| Compound | Symmetry | System | Functional | Remark | Result |
|---|---|---|---|---|---|
| buetschliite (K2CaC2O6) | - | (0001) plane strained biaxially by -1.5% | r²SCAN | - | strain-induced change in total energy 2.853 meV/atom; half-trace of the in-plane stress tensor (compression negative) -2.045 GPa |
| Gd3NCl6 | P-1 | - | PBE+U | - | max. atomic spin moment m_s 6.860 μB |
| MoSSe | - | freestanding sheet | GGA-PBEsol | doubtful | average electron effective mass 0.53 mₑ |
| CaPdCoAs2 | I-4m2, no. 119 | - | MACE-MPA-0 (machine-learned potential) | - | cell volume per atom 18.0 A^3/atom |
| Hf3Ta2NbC6 | C2/m, no. 12 | (001) plane strained biaxially by +2% | GGA-PBE | - | largest Hf–ligand distance in the first coordination shell 2.332 angstrom; perpendicular strain ε_⊥ along the (001) normal -1.217 % |
| LaIrGe3 | I4mm | +2% biaxial strain in the (001) plane | r²SCAN | - | cell volume per atom 20.4 A^3/atom |
| ordered HfS1.2Se0.8 | P3m1, no. 156 | (0001) plane strained biaxially by -2% | SevenNet-0+D3(BJ) (machine-learned potential) | - | cell volume per atom 21.7 A^3/atom |
| La2RuAlO6 | R-3 | -1.5% uniaxial strain along [0001] | GGA-PBEsol | - | average DOS within approximately ±0.2 eV of the Fermi level 0.445 states/eV per atom; spin polarization near the Fermi level -89.09 %; max. atomic spin moment m_s 0.545 μB; strain-induced change in total energy 1.540 meV/atom; uniaxial tensile stress (negative in compression) -2.841 GPa |
| CoNiSi4 | P4/nmm, no. 129 | - | WC | doubtful: it includes the strain energy of another functional's geometry | formation enthalpy -0.51 eV per atom |
| GeSnSSe | R3m | -2% biaxial strain in the (0001) plane | LDA | - | cell volume per atom 22.0 A^3/atom |
| ordered Si0.125Ge0.875 | P-43m, no. 215 | (110) plane strained biaxially by +2% | Tersoff (force field) | - | lowest optical phonon frequency at Γ (imaginary shown as negative) 154.0 cm-1 |
| Cd4SbB3O10 | Cm, no. 8 | - | HSE06@PBE | - | calculated minimum vertical band gap 3.965 eV |
| TiO2 | Fd-3m, no. 227 | (001) plane strained biaxially by -2.4% | Buckingham (force field) | - | strain-induced change in total energy 2.703 meV/atom; half-trace of the in-plane stress tensor (compression negative) -0.707 GPa |
| YScN2 | P-4m2, no. 115 | - | r²SCAN | - | average electron effective mass 0.77 mₑ |
| CuGe | P6/mmm, no. 191 | - | r²SCAN | - | calculated E_gap 0.00 eV |
| ordered Ba0.5Ca0.5TiO3 | Fm-3m, no. 225 | (111) plane strained biaxially by -0.75% | GGA-PBEsol | doubtful: the result may have an error that comes from the set-up or the analysis | directionally averaged hole effective mass (harmonic mean) 1.139 mₑ |